Calculated properties

- amorphous In-Ga-Zn oxide (In:Ga:Zn = 2:3:1), O atom (bonded to 3 In at 2.05 to 2.17 Å), defect-free, quenched sample 8: r2SCAN with semicore states (remark: such values missed their lab check; a learned potential made the glass) ¹⁷O quadrupolar coupling constant C_Q 5.72 MHz
- a-InGaZnO (In:Ga:Zn = 1:1:4), O atom (bonded to 2 In and 1 Zn; to 2 In and 2 Zn without the defect; 3.18 Å from the defect) at an O vacancy (charge +2; the missing O was bonded to 1 In, 1 Ga and 2 Zn; nearest metals Zn at 2.6 Å, In at 2.6 Å, Ga at 2.7 Å, Zn at 2.8 Å and Ga at 3.2 Å): LAK on r2SCAN geometries (remark: such values missed their lab check; a learned potential made the glass; the sign means little, as η is near 1) ¹⁷O quadrupolar coupling constant C_Q 3.76 MHz
- indium zinc oxide (amorphous, 2 In per 1 Zn), O atom (bonded to 2 In and 2 Zn; 2.70 Å from the defect) at an O vacancy with one H 2.8 Å away (charge -1; as H on metal; the missing O was bonded to 3 In; the metals nearest to the vacant site are In at 1.4 Å, Zn at 2.0 Å, Zn at 2.4 Å, In at 2.5 Å and Zn at 3.2 Å): r2SCAN (remark: such values missed their lab check; a learned potential made the glass; the structure isn't a minimum in HSE06; it may ionize in a larger cell; metals trap two of the electrons, and in HSE06 such forms are almost never as stable as charge +1) ¹⁷O quadrupolar coupling constant C_Q -2.26 MHz, η (EFG) 0.36
- amorphous In-Ga oxide (In:Ga = 1:2), O atom (bonded to 2 In and 1 Ga; 2.43 Å from the defect) at an O vacancy holding two H (charge 0; as two H on metals; the missing O was bonded to 2 Ga; nearest metals Ga at 1.7 Å, Ga at 1.9 Å, Ga at 2.6 Å, In at 3.4 Å and In at 3.5 Å): r2SCAN (remark: such values missed their lab check; a learned potential made the glass; includes a lasting rearrangement of the glass) ¹⁷O quadrupolar coupling constant C_Q 5.45 MHz, η (EFG) 0.37